Simulation summary

Crystal  Space group  Method  Average volume per atom [A^3/atom]
Co2Rh4Be3Al2  R-3m  DFT-r2SCAN  11.6